Simulation summary

compound & space group & functional & hole mass (harmonic mean over directions) [m_e] \\
\hline
HfTi3O8 & C2/m & PBEsol & 2.582 \\